MACE-MPA-0 (machine-learned potential) gives BaAuO2 (space group P63/mmc) a mean atomic volume of 24 Å^3/atom.

LDA gives IrP2 (space group P21/c) a ΔH_f of -0.8 eV/atom.